Relaxed structures from a DFT study of C on Zn's site in MgZn3Se4 (P-43m)

They can include metastable forms and reference structures, such as a clean host or a free molecule. Learned potentials proposed many of the starting structures, and made any amorphous part.

A periodic cell (CMg6Se24Zn17, charge +2), relaxed in r2SCAN:
48
Lattice="-5.7376 -5.7376 5.7376 -5.7376 5.7376 5.7376 -5.7376 0 -11.4751" pbc="T T T"
Se -6.97 1.732 -7.439
Se -10.044 4.31 -7.16
Mg -5.689 0.075 -5.778
Zn -8.638 -2.722 -5.747
Mg -11.409 -0.033 -5.719
Zn -8.581 3.01 -5.725
Se -7.172 -1.429 -4.31
Se -9.972 1.505 -4.322
Se -10.245 -4.008 -4.036
Se -12.691 -1.673 -4.039
Zn -8.628 -0.014 -2.975
C -11.477 -2.845 -2.864
Zn -2.87 -0.027 -2.87
Zn -11.476 2.865 -2.867
Zn -14.323 -0.01 -2.758
Zn -5.781 2.854 -2.789
Se -10.264 -1.668 -1.684
Se -7.189 -4.245 -1.478
Se -4.263 -1.494 -1.477
Se -7.284 1.4 -1.467
Se -12.98 1.508 -1.407
Se -10.034 4.241 -1.432
Zn -8.634 -2.973 0.006
Mg -11.548 -0.03 -0.007
Mg -5.738 -0.018 -0.022
Zn -8.612 2.829 0.031
Se -7.238 -1.494 1.403
Se -10.01 1.389 1.442
Se -10.043 -4.254 1.518
Se -4.287 1.493 1.474
Se -7.214 4.244 1.476
Se -12.985 -1.403 1.553
Zn -2.823 0.02 2.719
Zn -5.696 -2.879 2.78
Zn -11.432 2.85 2.824
Zn -8.61 -0.062 2.867
Zn -5.78 2.853 2.914
Zn -14.395 0.025 3.015
Se -7.17 -4.254 4.216
Se -4.236 -1.399 4.188
Se -9.981 -1.495 4.328
Se -7.201 1.382 4.293
Zn -8.585 -2.975 5.721
Zn -8.599 2.824 5.699
Mg -5.791 -5.661 5.781
Mg -11.478 -0.018 5.758
Se -9.93 1.4 7.201
Se -7.18 4.236 7.171

A periodic cell (CMg6Se24Zn17), relaxed in r2SCAN with forces of up to 0.14 eV/Å left:
48
Lattice="-5.7376 -5.7376 5.7376 -5.7376 5.7376 5.7376 -5.7376 0 -11.4751" pbc="T T T"
Zn -8.584 0.013 -8.61
Se -7.126 1.559 -7.309
Se -10 -1.46 -7.209
Se -10.025 4.285 -7.18
Mg -5.744 0.047 -5.77
Zn -8.576 2.872 -5.772
Mg -11.475 -5.69 -5.701
Zn -8.642 -2.871 -5.702
Mg -11.472 -0.036 -5.696
Se -7.194 -1.452 -4.293
Se -9.991 1.474 -4.282
Se -12.936 4.268 -4.273
Se -10.105 -4.173 -4.16
Se -12.854 -1.569 -4.173
C -11.485 -2.867 -2.863
Zn -14.315 -0.043 -2.859
Zn -8.636 -0.035 -2.877
Zn -2.871 0.001 -2.873
Zn -11.478 2.857 -2.865
Zn -5.745 2.873 -2.858
Se -10.091 -1.547 -1.554
Se -7.208 -4.263 -1.48
Se -4.27 -1.469 -1.472
Se -7.23 1.451 -1.479
Se -10.018 4.27 -1.46
Se -12.962 1.469 -1.45
Zn -8.637 -2.866 -0.038
Mg -11.478 -0.03 -0.028
Mg -5.741 0.009 -0.004
Zn -8.608 2.861 -0.001
Se -7.215 -1.471 1.446
Se -10.013 -4.254 1.469
Se -12.959 -1.454 1.476
Se -10.009 1.446 1.45
Se -4.27 1.473 1.477
Se -7.206 4.268 1.467
Zn -11.471 2.864 2.85
Zn -5.729 -2.869 2.851
Zn -14.379 0.018 2.875
Zn -8.602 -0.009 2.867
Zn -5.745 2.864 2.885
Se -7.202 -4.259 4.261
Se -9.997 -1.47 4.285
Se -7.198 1.441 4.29
Mg -11.474 0.009 5.737
Zn -8.602 2.861 5.733
Zn -8.58 -2.874 5.764
Se -9.978 1.446 7.211

A periodic cell (CMg6Se24Zn17, charge -2), relaxed in r2SCAN with forces of up to 0.16 eV/Å left:
48
Lattice="-5.7376 -5.7376 5.7376 -5.7376 5.7376 5.7376 -5.7376 0 -11.4751" pbc="T T T"
Se -7.299 -1.392 -9.886
Se -7.444 1.949 -7.384
Se -9.947 -1.448 -7.12
Mg -5.671 0.325 -6.044
Zn -8.508 -2.919 -5.632
Mg -11.524 -0.103 -5.611
Zn -8.863 2.866 -5.575
Mg -11.559 -5.493 -5.481
Se -6.998 -1.304 -4.471
Se -12.478 -2.104 -4.346
Se -9.842 -4.264 -4.154
Se -10.083 1.374 -4.13
Zn -8.396 -0.017 -2.876
Zn -2.837 -0.047 -2.915
Zn -11.529 2.884 -2.793
C -12.967 -1.91 -2.456
Zn -14.376 -0.469 -2.437
Se -9.555 -1.577 -1.546
Se -4.215 -1.509 -1.472
Se -7.088 1.563 -1.528
Se -9.953 4.34 -1.549
Se -12.947 1.435 -1.447
Mg -11.793 -0.802 -0.936
Mg -5.713 0.015 -0.06
Zn -8.316 -2.851 -0.005
Zn -8.662 2.829 -0.044
Se -12.873 -1.538 1.33
Se -10.026 1.336 1.28
Se -9.878 -4.243 1.379
Se -4.355 1.566 1.446
Se -7.204 4.229 1.419
Se -7.002 -1.474 1.542
Zn -14.147 -0.011 2.745
Zn -11.322 2.851 2.679
Zn -11.368 -2.84 2.753
Zn -8.604 0.025 2.755
Zn -5.567 -2.946 2.924
Zn -3.003 0.133 2.901
Zn -5.854 2.844 2.942
Se -7.208 -4.295 4.209
Se -9.941 -1.462 4.207
Se -12.715 1.439 4.212
Se -7.245 1.38 4.343
Se -4.686 4.231 4.578
Zn -8.57 -2.837 5.71
Mg -11.367 -0.028 5.756
Zn -8.607 2.821 5.845
Se -9.863 1.279 7.336

A periodic cell (CMg6Se24Zn17, charge -4), relaxed in r2SCAN:
48
Lattice="-5.7376 -5.7376 5.7376 -5.7376 5.7376 5.7376 -5.7376 0 -11.4751" pbc="T T T"
Zn -8.642 -0.024 -8.548
Se -6.749 1.198 -7.659
Se -9.923 -1.539 -7.12
Zn -8.78 3.048 -6.031
Zn -8.436 -3.003 -5.764
Mg -5.591 -0.001 -5.812
Mg -11.604 -5.509 -5.512
Mg -11.671 -0.363 -5.521
Se -9.965 1.378 -4.455
Se -7.04 -1.448 -4.352
Se -9.898 -4.159 -4.282
Se -12.953 4.179 -4.255
Se -13.056 -1.876 -3.494
Zn -8.45 0.071 -2.952
Zn -11.394 2.721 -2.962
Zn -2.818 0.037 -2.88
C -13.018 -2.704 -1.569
Se -9.651 -1.431 -1.572
Se -9.938 4.188 -1.555
Se -4.234 -1.458 -1.491
Se -12.831 1.337 -1.514
Se -7.065 1.489 -1.481
Mg -11.931 -1.042 -0.748
Zn -8.457 -2.76 -0.028
Zn -8.625 2.777 -0.032
Mg -5.635 0.039 0.075
Se -10.052 1.369 1.323
Se -9.939 -4.204 1.414
Se -7.238 4.25 1.417
Se -13.024 -1.47 1.523
Se -7.105 -1.44 1.533
Se -4.222 1.503 1.527
Zn -11.472 -2.785 2.802
Zn -14.331 0.093 2.808
Zn -8.616 0.111 2.813
Zn -11.354 2.817 2.768
Zn -5.726 2.864 2.864
Zn -5.678 -2.885 2.962
Se -10.027 -1.396 4.169
Se -7.275 -4.188 4.286
Se -7.137 1.45 4.275
Se -12.845 1.489 4.263
Zn -7.939 -1.976 5.468
Mg -11.461 -0.036 5.711
Zn -8.538 2.851 5.672
Se -10.012 1.485 7.156
Zn -8.715 -0.018 8.608
Se -10.379 -1.194 10.024

A periodic cell (CMg6Se24Zn17, charge -3, atomic moments summing to 0.5 μB), relaxed in r2SCAN with forces of up to 0.10 eV/Å left:
48
Lattice="-5.7376 -5.7376 5.7376 -5.7376 5.7376 5.7376 -5.7376 0 -11.4751" pbc="T T T"
Se -7.198 -1.434 -9.926
Zn -8.61 0.011 -8.432
Se -7.193 1.498 -7.168
Se -10.06 -1.39 -6.996
Mg -5.695 0.021 -5.826
Zn -8.649 2.742 -5.699
Zn -8.645 -2.869 -5.54
Mg -11.707 -0.127 -5.252
Se -12.652 -2.382 -4.439
Se -7.068 -1.432 -4.248
Se -9.909 -4.349 -4.141
Se -10.018 1.449 -4.142
C -12.745 -0.851 -3.344
Zn -2.81 -0.094 -2.915
Zn -8.489 -0.009 -2.804
Zn -11.455 2.894 -2.743
Se -9.685 -1.551 -1.466
Se -15.709 -1.466 -1.457
Se -4.243 -1.485 -1.474
Se -7.081 1.531 -1.494
Se -9.855 4.29 -1.478
Mg -12.036 -0.828 -1.304
Se -12.942 1.641 -1.306
Zn -8.454 -2.902 0.012
Mg -5.758 -0.046 -0.001
Zn -8.615 2.776 0.027
Mg -17.093 0.005 0.097
Se -12.798 -1.509 1.244
Se -9.9 -4.327 1.437
Se -10.024 1.348 1.374
Se -4.327 1.378 1.511
Se -7.14 4.148 1.499
Se -7.161 -1.471 1.564
Zn -11.409 -2.859 2.718
Zn -14.148 -0.069 2.699
Zn -11.365 2.774 2.795
Zn -8.609 0.084 2.858
Zn -5.688 2.79 3.01
Zn -5.737 -2.786 3.068
Se -7.179 -4.41 4.241
Se -10.001 -1.477 4.231
Se -12.802 1.385 4.267
Se -7.192 1.39 4.437
Zn -8.713 -2.986 5.625
Mg -11.426 -0.058 5.801
Zn -8.568 2.926 5.784
Se -10.107 1.614 7.223
Zn -8.516 0.307 8.465

A periodic cell (CMg6Se24Zn17, charge -1, atomic moments summing to 0.5 μB), relaxed in r2SCAN:
48
Lattice="-5.7376 -5.7376 5.7376 -5.7376 5.7376 5.7376 -5.7376 0 -11.4751" pbc="T T T"
Se -7.208 -1.464 -9.98
Se -7.276 1.701 -7.355
Se -9.937 -1.457 -7.118
Mg -5.606 0.18 -5.904
Zn -8.707 2.862 -5.654
Mg -11.42 -5.677 -5.637
Zn -8.542 -2.951 -5.645
Mg -11.454 -0.132 -5.56
Se -7.034 -1.377 -4.438
Se -10.005 -4.206 -4.224
Se -10.003 1.412 -4.195
Se -13.05 -1.627 -4.034
Zn -8.394 -0.015 -2.863
Zn -2.835 0.005 -2.872
Zn -11.462 2.864 -2.832
C -12.632 -2.17 -2.168
Se -9.63 -1.57 -1.598
Se -4.232 -1.512 -1.524
Se -12.943 1.442 -1.497
Se -7.099 1.534 -1.482
Se -9.939 4.306 -1.534
Mg -11.739 -0.671 -0.685
Mg -5.733 -0.054 -0.066
Zn -8.4 -2.837 -0.031
Zn -8.658 2.808 -0.007
Se -10.069 1.3 1.279
Se -9.892 -4.223 1.433
Se -12.908 -1.514 1.431
Se -7.119 -1.444 1.528
Se -4.347 1.438 1.473
Se -7.22 4.216 1.478
Zn -14.287 0.071 2.74
Zn -11.372 2.808 2.688
Zn -11.389 -2.841 2.83
Zn -2.918 0.005 2.831
Zn -8.629 0.059 2.799
Zn -5.693 -2.812 2.946
Zn -5.795 2.829 2.938
Se -12.795 1.431 4.202
Se -7.169 -4.269 4.301
Se -9.925 -1.468 4.283
Se -4.362 4.263 4.316
Se -7.193 1.368 4.373
Mg -11.462 -0.058 5.736
Zn -8.598 2.862 5.747
Zn -8.642 -2.966 5.761
Se -10.062 1.497 7.209
Zn -8.727 0.048 8.655

A periodic cell (CMg6Se24Zn17, charge +1, atomic moments summing to 0.6 μB), relaxed in r2SCAN:
48
Lattice="-5.7376 -5.7376 5.7376 -5.7376 5.7376 5.7376 -5.7376 0 -11.4751" pbc="T T T"
Se -7.039 1.652 -7.374
Se -10.03 4.295 -7.169
Mg -5.717 0.06 -5.774
Zn -8.568 2.938 -5.753
Mg -11.499 -5.678 -5.698
Zn -8.651 -2.805 -5.718
Mg -11.441 -0.036 -5.708
Se -7.188 -1.443 -4.305
Se -9.98 1.488 -4.304
Se -10.183 -4.087 -4.099
Se -12.765 -1.627 -4.1
C -11.484 -2.859 -2.862
Zn -8.646 -0.04 -2.925
Zn -2.87 -0.008 -2.871
Zn -11.476 2.861 -2.866
Zn -14.306 -0.038 -2.81
Zn -5.765 2.864 -2.822
Se -10.188 -1.616 -1.628
Se -7.203 -4.253 -1.482
Se -4.266 -1.481 -1.476
Se -7.263 1.42 -1.476
Se -12.972 1.486 -1.428
Se -10.024 4.259 -1.45
Zn -8.651 -2.912 -0.032
Mg -11.511 -0.033 -0.02
Mg -5.739 -0.003 -0.012
Zn -8.609 2.845 0.013
Se -7.23 -1.486 1.418
Se -10.009 1.417 1.446
Se -10.029 -4.251 1.491
Se -12.975 -1.425 1.516
Se -4.275 1.484 1.479
Se -7.211 4.257 1.472
Zn -5.708 -2.872 2.815
Zn -2.818 0.035 2.802
Zn -11.455 2.859 2.835
Zn -14.401 0.037 2.932
Zn -8.607 -0.038 2.867
Zn -5.763 2.859 2.901
Se -7.183 -4.253 4.241
Se -4.242 -1.425 4.227
Se -9.984 -1.487 4.313
Se -7.202 1.412 4.293
Mg -11.477 -0.003 5.745
Zn -8.603 2.844 5.721
Zn -8.566 -2.919 5.76
Se -9.95 1.419 7.209
Se -7.189 4.255 7.19

A periodic cell (CMg6Se24Zn17, charge +1, atomic moments summing to 0.6 μB), relaxed in r2SCAN with forces of up to 0.20 eV/Å left:
48
Lattice="-5.7376 -5.7376 5.7376 -5.7376 5.7376 5.7376 -5.7376 0 -11.4751" pbc="T T T"
Se -7.056 1.785 -7.36
Se -9.931 -1.423 -7.239
Mg -5.682 0.085 -5.799
Mg -11.403 -5.669 -5.704
Zn -8.606 -2.894 -5.721
Mg -11.398 -0.064 -5.686
Zn -8.581 3.01 -5.711
Se -9.996 -4.201 -4.252
Se -7.185 -1.407 -4.337
Se -9.983 1.526 -4.324
Se -12.907 4.294 -4.296
Se -12.798 -1.594 -3.975
Zn -8.655 -0.013 -2.987
Zn -5.722 -2.824 -2.899
Zn -11.449 2.916 -2.876
Zn -14.355 0.032 -2.766
Zn -2.838 -0.007 -2.834
Zn -5.759 2.828 -2.776
C -11.745 -2.613 -2.634
Se -10.319 -1.617 -1.64
Se -7.194 -4.235 -1.489
Se -4.246 -1.474 -1.457
Se -7.298 1.396 -1.456
Se -12.907 1.512 -1.479
Se -9.987 4.3 -1.48
Zn -8.643 -2.988 0.006
Mg -11.535 0.01 0.021
Mg -5.765 -0.032 -0.014
Zn -8.628 2.873 0.013
Se -7.272 -1.49 1.426
Se -10.024 -4.276 1.529
Se -10.012 1.444 1.47
Se -4.312 1.47 1.473
Se -7.208 4.248 1.494
Se -12.911 -1.46 1.55
Zn -5.715 -2.828 2.84
Zn -2.853 0.022 2.751
Zn -14.37 0.068 2.823
Zn -8.63 -0.036 2.891
Zn -5.786 2.829 2.923
Se -7.154 -4.239 4.274
Se -7.206 1.38 4.34
Se -4.298 4.271 4.273
Se -9.981 -1.496 4.356
Zn -8.591 2.859 5.748
Zn -8.587 -2.966 5.771
Mg -11.489 0.013 5.762
Se -9.973 1.454 7.229

A periodic cell (CMg6Se24Zn17, charge +1, atomic moments summing to 0.6 μB), relaxed in r2SCAN with forces of up to 0.19 eV/Å left:
48
Lattice="-5.7376 -5.7376 5.7376 -5.7376 5.7376 5.7376 -5.7376 0 -11.4751" pbc="T T T"
Se -7.034 1.704 -7.375
Se -9.952 -1.426 -7.254
Mg -5.701 0.068 -5.789
Mg -11.45 -5.677 -5.709
Zn -8.637 -2.848 -5.722
Mg -11.416 -0.057 -5.704
Zn -8.575 2.958 -5.738
Se -7.183 -1.437 -4.324
Se -9.979 1.492 -4.31
Se -10.092 -4.145 -4.173
Se -12.759 -1.627 -4.047
Zn -8.653 -0.052 -2.949
Zn -2.853 -0.019 -2.864
Zn -11.463 2.88 -2.873
C -11.561 -2.806 -2.818
Zn -14.319 -0.013 -2.798
Zn -5.764 2.837 -2.806
Se -10.251 -1.632 -1.641
Se -7.202 -4.256 -1.49
Se -4.254 -1.486 -1.475
Se -7.283 1.399 -1.472
Se -10.005 4.27 -1.462
Se -12.944 1.491 -1.45
Zn -8.659 -2.946 -0.031
Mg -11.517 -0.022 -0.007
Mg -5.745 -0.022 -0.021
Zn -8.619 2.844 0.013
Se -7.248 -1.493 1.41
Se -10.025 -4.268 1.504
Se -12.945 -1.448 1.523
Se -10.012 1.421 1.456
Se -4.283 1.47 1.469
Se -7.204 4.246 1.471
Zn -5.705 -2.858 2.813
Zn -2.813 0.033 2.775
Zn -11.462 2.871 2.836
Zn -14.39 0.043 2.878
Zn -8.614 -0.047 2.869
Zn -5.768 2.84 2.9
Se -7.164 -4.254 4.244
Se -9.981 -1.497 4.327
Se -7.196 1.387 4.303
Se -4.292 4.28 4.285
Mg -11.481 -0.002 5.746
Zn -8.588 2.84 5.719
Zn -8.568 -2.946 5.756
Se -9.953 1.426 7.204
Se -7.171 4.267 7.173

A periodic cell (CMg6Se24Zn17), relaxed in r2SCAN:
48
Lattice="-5.7376 -5.7376 5.7376 -5.7376 5.7376 5.7376 -5.7376 0 -11.4751" pbc="T T T"
Se -7.048 1.767 -7.334
Se -9.94 -1.435 -7.221
Mg -5.685 0.085 -5.821
Zn -8.614 -2.95 -5.722
Mg -11.452 -0.097 -5.673
Zn -8.599 2.871 -5.728
Se -7.167 -1.437 -4.378
Se -10.013 -4.231 -4.259
Se -10.031 1.472 -4.301
Se -12.808 -1.586 -3.967
Zn -8.631 -0.047 -3
Zn -11.475 2.896 -2.87
Zn -2.829 -0.033 -2.849
Zn -5.748 2.817 -2.795
C -12.177 -2.021 -2.009
Se -10.102 -1.735 -1.729
Se -4.263 -1.526 -1.513
Se -7.28 1.377 -1.478
Se -12.948 1.489 -1.52
Se -9.987 4.279 -1.495
Mg -11.647 -0.297 -0.275
Zn -8.622 -2.998 -0.027
Mg -5.755 -0.069 -0.045
Mg -17.122 0.029 0.024
Zn -8.697 2.786 0.005
Se -10.129 1.308 1.347
Se -7.256 -1.512 1.419
Se -10.001 -4.297 1.514
Se -12.933 -1.538 1.524
Se -4.315 1.436 1.462
Se -7.239 4.19 1.466
Zn -5.71 -2.836 2.846
Zn -14.36 0.036 2.767
Zn -8.681 -0.041 2.819
Zn -2.837 0.032 2.788
Zn -11.467 2.823 2.764
Zn -5.781 2.818 2.915
Se -12.911 1.435 4.234
Se -7.154 -4.263 4.275
Se -9.962 -1.529 4.343
Se -7.228 1.35 4.295
Se -4.288 4.235 4.26
Mg -11.495 -0.051 5.746
Zn -8.595 2.839 5.717
Zn -8.554 -2.965 5.814
Se -10.016 1.454 7.186
Se -7.192 4.28 7.171
Zn -8.632 0.007 8.62

A periodic cell (CMg6Se24Zn17), relaxed in r2SCAN:
48
Lattice="-5.7376 -5.7376 5.7376 -5.7376 5.7376 5.7376 -5.7376 0 -11.4751" pbc="T T T"
Se -7.04 1.752 -7.352
Se -9.923 -1.437 -7.232
Mg -5.67 0.089 -5.824
Zn -8.596 -2.95 -5.726
Mg -11.422 -0.092 -5.675
Zn -8.569 2.897 -5.742
Se -7.149 -1.435 -4.377
Se -9.992 -4.222 -4.254
Se -9.993 1.478 -4.312
Se -12.797 -1.592 -3.995
Zn -8.621 -0.056 -2.988
Zn -2.812 -0.035 -2.871
Zn -11.443 2.897 -2.886
Zn -14.341 0.004 -2.846
Zn -5.728 2.82 -2.802
C -12.206 -2.035 -2.031
Se -10.113 -1.692 -1.696
Se -4.241 -1.518 -1.518
Se -7.256 1.382 -1.481
Se -12.913 1.493 -1.523
Se -9.968 4.288 -1.497
Mg -11.571 -0.206 -0.197
Zn -8.609 -2.966 -0.047
Mg -5.728 -0.058 -0.047
Mg -17.099 0.039 0.024
Zn -8.653 2.813 -0.008
Se -7.232 -1.5 1.416
Se -10.072 1.345 1.364
Se -4.285 1.451 1.449
Se -9.977 -4.283 1.5
Se -12.902 -1.525 1.516
Se -7.203 4.205 1.451
Zn -5.693 -2.843 2.836
Zn -14.339 0.036 2.763
Zn -8.638 -0.026 2.829
Zn -2.817 0.03 2.777
Zn -11.45 2.833 2.768
Zn -5.757 2.824 2.901
Se -12.895 1.449 4.227
Se -7.133 -4.273 4.258
Se -9.937 -1.517 4.327
Se -7.193 1.363 4.297
Se -4.272 4.243 4.253
Mg -11.465 -0.033 5.731
Zn -8.579 2.835 5.712
Zn -8.518 -2.955 5.789
Se -9.986 1.449 7.188
Se -7.169 4.278 7.158

A periodic cell (CMg6Se24Zn17, charge -3, atomic moments summing to 0.5 μB), relaxed in r2SCAN with forces of up to 0.15 eV/Å left:
48
Lattice="-5.7376 -5.7376 5.7376 -5.7376 5.7376 5.7376 -5.7376 0 -11.4751" pbc="T T T"
Se -10.039 -1.663 -7.156
Se -7.276 1.17 -7.088
Zn -8.555 2.768 -5.867
Zn -8.517 -3.006 -5.651
Mg -11.48 5.595 -5.637
Se -7.034 -1.531 -4.48
Se -10.072 1.473 -4.394
Se -9.98 -4.402 -4.239
Se -12.969 -1.628 -4.216
Se -4.485 1.043 -4.128
Zn -8.265 0.228 -3.357
Zn -14.338 -0.093 -2.862
Zn -11.424 2.788 -2.782
Zn -2.979 -0.16 -2.747
Mg -11.429 -3.016 -2.534
Se -12.871 1.272 -1.454
Se -7.078 1.688 -1.529
Se -4.397 -1.649 -1.366
Se -10.103 4.261 -1.427
Se -8.93 -0.746 -1.305
C -10.206 -2.122 -1.054
Mg -11.284 -0.361 -0.172
Mg -6.159 -0.23 -0.103
Zn -8.736 2.804 -0.071
Zn -9.099 -3.302 0.078
Se -12.9 -1.569 1.393
Se -4.446 1.244 1.427
Se -10.077 1.337 1.476
Se -7.29 4.15 1.528
Se -7.332 -1.758 1.582
Zn -11.275 -2.88 2.77
Zn -8.607 -0.089 2.848
Zn -11.635 2.769 2.841
Zn -14.34 -0.229 2.886
Zn -2.95 -0.081 2.923
Zn -5.775 2.749 2.851
Zn -5.822 -3.024 2.972
Se -4.314 4.191 4.24
Se -9.972 -1.498 4.344
Se -13.035 1.335 4.305
Se -7.228 1.365 4.309
Se -7.266 -4.451 4.39
Zn -8.698 -3.033 5.819
Mg -5.772 -0.162 5.758
Mg -11.582 -0.114 5.766
Zn -8.674 2.746 5.793
Se -10.073 1.331 7.256
Se -7.268 4.13 7.259

A periodic cell (CMg6Se24Zn17, charge -3, atomic moments summing to 0.5 μB), relaxed in r2SCAN with forces of up to 0.13 eV/Å left:
48
Lattice="-5.7376 -5.7376 5.7376 -5.7376 5.7376 5.7376 -5.7376 0 -11.4751" pbc="T T T"
Se -7.227 1.576 -7.358
Se -10.041 -1.311 -7.076
Zn -8.579 -2.799 -5.88
Mg -5.875 0.025 -5.867
Zn -8.649 2.98 -5.897
Se -10.25 1.676 -4.721
Se -9.982 -4.203 -4.355
Se -7.303 -1.378 -4.314
Se -4.397 1.339 -4.221
Zn -9.15 0.23 -3.215
Zn -11.497 2.928 -3.104
Zn -5.82 -2.796 -2.964
Mg -11.463 -2.484 -2.981
Zn -2.926 -0.054 -2.811
C -10.248 -0.976 -2.093
Se -7.372 1.62 -1.706
Se -12.941 1.533 -1.642
Se -10.072 4.347 -1.605
Se -4.414 -1.445 -1.461
Se -8.996 -1.201 -0.692
Mg -11.354 -0.026 -0.395
Mg -6.151 -0.035 -0.149
Zn -8.697 2.923 -0.103
Zn -8.42 -3.199 0.377
Se -12.899 -1.349 1.241
Se -4.475 1.441 1.321
Se -1.59 -1.354 1.388
Se -10.105 1.522 1.37
Se -7.291 4.303 1.411
Se -7.08 -1.537 1.724
Zn -14.339 0.03 2.73
Zn -11.565 -2.755 2.761
Zn -3.041 0.043 2.838
Zn -5.841 2.849 2.841
Zn -8.616 0.109 2.853
Zn -5.566 -2.839 3.083
Se -10.058 -1.453 4.171
Se -12.934 1.417 4.232
Se -7.252 -4.285 4.266
Se -7.226 1.488 4.261
Zn -8.632 2.871 5.636
Mg -5.732 -5.712 5.703
Mg -11.465 -0.02 5.708
Zn -8.683 -2.861 5.756
Se -7.27 -1.314 6.893
Se -10.077 1.539 7.157
Zn -8.576 0.014 8.383
Se -10.051 -1.35 9.825

A periodic cell (CMg6Se24Zn17), relaxed in r2SCAN:
48
Lattice="-5.7376 -5.7376 5.7376 -5.7376 5.7376 5.7376 -5.7376 0 -11.4751" pbc="T T T"
Se -7.105 1.585 -7.52
Mg -5.718 0.074 -5.854
Zn -8.669 2.983 -5.756
Zn -8.607 -2.802 -5.715
Mg -11.448 -0.139 -5.639
Mg -11.701 -5.439 -5.407
Se -7.168 -1.399 -4.312
Se -9.958 1.428 -4.3
Se -12.842 -1.804 -4.135
Se -10.109 -4.014 -4.001
C -12.207 -3.743 -3.723
Zn -2.914 -0.03 -2.893
Zn -11.481 2.789 -2.882
Zn -5.749 2.864 -2.887
Zn -8.617 -0.047 -2.783
Zn -14.364 -0.095 -2.701
Se -7.201 -4.254 -1.464
Se -10.04 -1.489 -1.501
Se -4.265 -1.501 -1.45
Se -7.185 1.474 -1.465
Se -10.027 4.205 -1.461
Se -12.953 1.434 -1.397
Zn -8.643 -2.786 -0.045
Mg -11.389 -0.036 0.006
Mg -5.74 -0.008 0.006
Zn -8.577 2.847 0.026
Se -10.019 -4.255 1.433
Se -7.173 -1.5 1.473
Se -12.981 -1.424 1.476
Se -9.972 1.462 1.499
Se -4.31 1.476 1.493
Se -7.2 4.246 1.505
Zn -5.726 -2.945 2.843
Zn -11.475 2.871 2.841
Zn -8.566 -0.031 2.877
Zn -2.908 -0.033 2.851
Zn -14.384 -0.009 2.966
Zn -5.74 2.862 2.956
Se -7.256 -4.274 4.227
Se -10.02 -1.464 4.258
Se -4.288 -1.51 4.259
Se -7.167 1.372 4.346
Se -4.428 4.373 4.418
Zn -8.654 -2.894 5.708
Mg -11.489 -0.015 5.747
Zn -8.6 2.8 5.731
Se -9.941 1.361 7.235
Se -7.248 4.191 7.246

A periodic cell (CMg6Se24Zn17, charge -2), relaxed in r2SCAN with forces of up to 0.14 eV/Å left:
48
Lattice="-5.7376 -5.7376 5.7376 -5.7376 5.7376 5.7376 -5.7376 0 -11.4751" pbc="T T T"
Se -7.206 1.575 -7.354
Se -10.057 -1.344 -7.141
Zn -8.584 -2.833 -5.973
Mg -5.855 0.043 -5.864
Zn -8.67 2.95 -5.91
Se -10.235 1.622 -4.715
Se -9.944 -4.276 -4.454
Se -7.288 -1.422 -4.373
Se -4.413 1.349 -4.198
Zn -9.038 0.13 -3.357
Mg -11.45 -2.655 -3.127
Zn -11.447 2.912 -3.109
Zn -5.852 -2.716 -2.858
Zn -5.839 2.927 -2.89
Zn -2.905 -0.046 -2.836
C -10.058 -1.215 -2.336
Se -12.909 1.481 -1.68
Se -7.365 1.514 -1.64
Se -10.081 4.311 -1.564
Se -7.306 -4.22 -1.478
Se -4.355 -1.42 -1.43
Se -9.417 -1.067 -0.627
Mg -5.923 0.081 -0.067
Zn -8.667 2.904 -0.094
Mg -11.614 0.207 0.044
Zn -8.535 -3.105 0.364
Se -12.991 -1.419 1.37
Se -1.544 -1.376 1.387
Se -4.36 1.505 1.381
Se -7.276 4.307 1.396
Se -10.092 1.619 1.5
Se -7.139 -1.459 1.599
Zn -14.408 0.025 2.789
Zn -2.984 0.011 2.847
Zn -5.838 2.858 2.841
Zn -8.607 0.125 2.905
Zn -5.606 -2.822 2.973
Se -7.252 -4.244 4.215
Se -10.078 -1.427 4.186
Se -7.166 1.463 4.274
Zn -8.576 2.852 5.633
Zn -8.636 -2.806 5.731
Mg -11.51 0.04 5.687
Se -7.208 -1.285 6.873
Se -10.055 1.536 7.129
Zn -8.583 -0.031 8.348
Se -10.034 -1.367 9.813
Mg -11.497 0.011 11.373

A periodic cell (CMg6Se24Zn17, charge -2, atomic moments summing to 1.2 μB), relaxed in r2SCAN with forces of up to 0.15 eV/Å left:
48
Lattice="-5.7376 -5.7376 5.7376 -5.7376 5.7376 5.7376 -5.7376 0 -11.4751" pbc="T T T"
Se -7.205 1.603 -7.353
Se -10.057 -1.305 -7.108
Zn -8.596 -2.813 -5.959
Mg -5.811 0.087 -5.877
Zn -8.704 2.911 -5.871
Se -10.213 1.546 -4.63
Se -9.958 -4.258 -4.436
Se -7.224 -1.418 -4.393
Se -4.336 1.409 -4.252
Zn -8.927 0.032 -3.334
Mg -11.552 -2.617 -3.237
Zn -11.447 2.883 -3.077
Zn -5.785 -2.703 -2.875
Zn -2.888 -0.018 -2.857
Zn -5.839 2.899 -2.92
C -10.224 -1.196 -2.377
Se -12.932 1.488 -1.644
Se -7.352 1.465 -1.631
Se -10.071 4.307 -1.555
Se -7.234 -4.231 -1.525
Se -4.324 -1.395 -1.435
Se -9.667 -1.235 -0.638
Mg -5.876 0.079 -0.051
Zn -8.649 2.894 -0.099
Mg -11.628 0.204 0.07
Zn -8.37 -3.09 0.293
Se -13.027 -1.436 1.39
Se -1.527 -1.384 1.408
Se -4.354 1.505 1.403
Se -7.263 4.311 1.385
Se -10.068 1.625 1.497
Se -7.132 -1.431 1.593
Zn -14.42 0.027 2.793
Zn -5.848 2.865 2.849
Zn -2.964 0.013 2.869
Zn -8.616 0.124 2.905
Zn -5.608 -2.767 2.991
Se -7.238 -4.231 4.217
Se -10.098 -1.443 4.164
Se -7.179 1.468 4.278
Mg -5.761 -5.719 5.649
Zn -8.57 2.862 5.649
Zn -8.677 -2.821 5.705
Mg -11.478 0.036 5.691
Se -7.298 -1.234 6.805
Se -10.072 1.564 7.149
Zn -8.606 -0.015 8.379
Se -10.044 -1.382 9.847
